How well do first-principles methods describe KHoO2 (R-3m)?

Density: experiment: 6.15 g/cm³ (α-NaFeO2 type, X-ray density); 6.11 g/cm³ (α-NaFeO2 type, powder, directly measured, not X-ray density) | calculated: DFT-r2SCAN 6.22 g/cm³; r2SCANh 6.25 g/cm³; r2SCAN+rVV10 6.29 g/cm³